DFT results

When a neutral Al vacancy (VAl) in intermetallic Hf$_{2}$NbAl in P4/mmm, No. 123 (32-atom supercell, referenced to the pure elements) is calculated with r2SCAN meta-GGA, the defect formation energy is 3.12 eV. When Al substituting for Ge in Cr2CoGe in F-43m (1 in 8) is calculated with DFT (PBEsol) (remark: doubtful), the lattice constant a is 5.694 Å, the mean distance from the doped site to its 8 nearest neighbours is 2.474 Å and the change in volume per atom is 0.017 %. When the (010) facet of zirconium indium antimonide ZrInSb$_{2}$ in Amm2, No. 38 (7.9 Å thick) is calculated with HSE06 hybrid DFT, the density of states within about 0.2 eV of the Fermi level is 0.329 states/eV per atom. We ran r2SCAN meta-GGA on ordered AlP$_{0.4}$As$_{0.2}$Sb$_{0.4}$ in Imm2, No. 44 and found that its volume is 24.3 Å³/atom. We ran DFT (PBEsol) on Hf-site Zr (ZrHf) in intermetallic Hf$_{2}$PdCu in P4/mmm, No. 123 (1 of 16 replaced) and found that its substitution energy is -0.02 eV. When Sr$_{2}$BiSbO$_{2}$Te$_{3}$ in Cm, No. 8 is calculated with HSE06 hybrid DFT, the density is 6.062 g/cm³, the mean distance to the nearest neighbour is 2.483 Å, the lattice constant a is 14.34 Å, the lattice constant b is 4.253 Å, the lattice constant c is 9.737 Å and the β of the conventional cell is 121.9 °. We ran HSE06 hybrid DFT on Cu-site Zn (ZnCu) in silver copper chloride AgCu$_{2}$Cl$_{4}$ in P-42m, No. 111 (1 of 8 replaced) and found that its net spin moment of the cell is 3 μB. When the titanium ruthenium germanide Ti$_{4}$Ru$_{5}$Ge in P4/mmm, No. 123 is calculated with HSE06 hybrid DFT, the computed band gap is 0.00 eV. We ran vdW-DF2 on N-site C (CN) in P$_{4}$N$_{3}$Cl$_{11}$ in R3, No. 146 (1 of 6 replaced) and found that its net spin moment of the cell is 1.001 μB and its largest spin moment on one atom is 0.350 μB. We ran MS0 on Hf$_{3}$CSb (100) in Cmcm, No. 63 (5.2 Å thick) and found that its computed band gap is 0.00 eV. When a neutral Cu vacancy (VCu) in intermetallic Pt$_{2}$Cu$_{2}$Al in R-3m, No. 166 (35-site supercell) is calculated with r2SCAN meta-GGA, the mean outward shift of the defect site's first shell of neighbours is -0.013 Å and the largest shift of a host atom is 0.044 Å. When a two-dimensional crystal of ordered W$_{0.4}$Mo$_{0.6}$Se$_{2}$ in Cm, No. 8 (1-layer) is calculated with HSE06+D3(BJ), the ionization energy is 5.63 eV.